GaSb (gallium antimonide)
functional: r2SCAN+rVV10
relative energy of the rock-salt form: 252 meV per atom

wurtzite ZnTe [P63mc]
functional: r2SCAN+rVV10
relative energy of the rock-salt form: 294 meV per atom

wurtzite cadmium telluride [P6₃mc]
functional: r2SCAN+rVV10
relative energy of the rock-salt form: 116 meV per atom

AlAs (aluminum arsenide)
functional: r²SCAN
relative energy of the rock-salt form: 367 meV per atom